Calculated properties

DFT-r2SCAN run on monoclinic Sr2AgMoO6 [P21/c] finished: magnetic moment per atom = 0.0 μ_B/atom
r²SCAN+U+rVV10 run on orthorhombic Cs2InTiCl6 [Immm] finished: magnetic moment per atom = 0.0 μ_B/atom
DFT-r2SCAN run on orthorhombic Ti2Si [Pnma] finished: magnetic moment per atom = 0.0 μ_B/atom
r²SCAN+U+rVV10 run on monoclinic FeGaCl6 [Cm] finished: magnetic moment per atom = 0.0 μ_B/atom